Crystal, Symmetry, Functional, Result
CsCuIBr₆, P1, HSE, maximum absolute site-projected moment within Cu spheres 0.57 μB
Ba4LuRe2O12, R-3m, HSE, maximum absolute site-projected moment within Re spheres 0.22 μB
C16H16CuN2S4, P21/c, HSE, maximum absolute site-projected moment within Cu spheres 0.46 μB
Cs₂NbF₆, C2/m, HSE, maximum absolute site-projected moment within Nb spheres 0.48 μB